Calculated properties

Al3Nb5 in Cmmm by r2SCAN meta-GGA (remark: without LO-TO splitting) -> highest zone-center phonon frequency 334 cm⁻¹